* Rh$_{2}$Ga$_{2}$Ge (No. 164), fixed Co$_{2}$Ga$_{2}$Ge cell: r2SCAN meta-GGA lowest optical phonon frequency at Γ (imaginary shown as negative) 154.0 1/cm